α-cristobalite SiO2(101) with 4.9 single silanols per nm², gain peak (mostly the Si-O stretch of O bonded to Hf and Si) in the infrared difference spectrum (after less before, reacting groups only, field normal to the surface, 20 cm-1 line width) of the step O-H* + Hf(OiPr)4 → O-Hf(OiPr)3* + iPrOH, 1.6 nm² cell; r²SCAN+rVV10 (remark: not checked against measurements; the product may have lower forms); infrared intensity gained (per cell, as that of one line of the same height) 270 km/mol